Calculated properties

Q: What does HISS give for interstitial H in non-crystalline InGaZnO4 (remark: a learned potential made the glass; the activation energy is too high, to judge by measurements)?
A: The standard deviation over samples of the long-range migration barrier from the deepest site, charge +1 is 0.24 eV.

Task: estimate the transition-state theory on rev-vdW-DF2//r²SCAN+rVV10 result for the reaction O-H* + SiMe3(NEt2) → O-SiMe2(NEt2)* + CH4 (first ligand exchange) on amorphous SiO2 with 4.1 OH per nm² (1.45 nm² cell) (remark: r2SCAN+rVV10 missed its lab check on barriers; one patch of a glass that a learned potential made).
Answer: log10 of the surface reaction rate constant in s⁻¹, starting from the adsorbed state, at 100 °C -5.1, log10 of the surface reaction rate constant in s⁻¹, starting from the adsorbed state, at 200 °C -1.3, log10 of the surface reaction rate constant in s⁻¹, starting from the adsorbed state, at 300 °C 1.1 and log10 of the surface reaction rate constant in s⁻¹, starting from the adsorbed state, at 400 °C 2.8